Calculated properties

With GGA-PBEsol, we obtain for PtPdSi in F-43m (+3% biaxial strain in the (001) plane) a density ρ of 11.70 g/cm3, a mean nearest-neighbour (NN) spacing of 2.478 angstrom, a shortest Pd–neighbor distance in the first coordination shell of 2.478 angstrom, a maximum distance from Pd to its first-shell neighbors of 2.478 angstrom and a lattice strain perpendicular to the (001) planes of -2.926 %. Calculations on ZrWTa2Si4 in Pmm2 with r²SCAN yield a density ρ of 9.595 g/cm3, a mean nearest-neighbour (NN) spacing of 2.610 angstrom, a cell parameter a of 3.038 angstrom, a unit-cell parameter b of 7.988 angstrom, a c of 5.344 angstrom and a Zr-site bond length averaged over the 12 nearest neighbours of 2.916 angstrom.